DFT results

Te2As2S, antimony dopant on a tellurium site (site 1 of 2) in a sheet, 1 in 12 | TM (remark: doubtful) | E_vac − EF 5.1 eV
UCoAs2 [P4/nmm], (100) surface plane, 3.9 Å film | LDA+SOC (remark: doubtful) | E_vac − EF 4.9 eV
ScPtAgZn [F-43m], (110) surface plane, 11.3 Å film | DFT-r2SCAN | E_vac − EF 4.1 eV
Ti3PdAl2 [Cmmm], (100) surface plane, 7.6 Å film | DFT-HSE06 | E_vac − EF 4.1 eV
MoRhCo2 [P3m1], (11-20) surface, 8.0 Å film | SOGGA | E_vac − EF 4.3 eV
TiCoNiZn [I-4m2], (100) surface plane, 3.8 Å film | vdW-DF-C09 | E_vac − EF 3.8 eV
TaP [I41md], (100) surface, 5.0 Å film | DFT-HSE06 | E_vac − EF 4.8 eV
YRhNiB2C [I-4m2], (100) surface plane, 7.2 Å film | DFT-r2SCAN | E_vac − EF 4.2 eV
Ca2Au2Zn, (100)-oriented film, about 11 Å thick (on the ordered crystal's own axes), with Ba for the outermost Ca | DFT-r2SCAN | E_vac − EF 2.2 eV
BaGeAs [P-6m2], (11-20) surface plane, 13.7 Å film | optB88-vdW | E_vac − EF 3.4 eV
In5AlAs3Sb3 [Amm2], (110) surface plane, 8.2 Å film | DFT-HSE06 | E_vac − EF 4.2 eV
NbRu2NiAl2 [Amm2], (010) surface plane, 8.4 Å film | DFT (LDA) | E_vac − EF 4.9 eV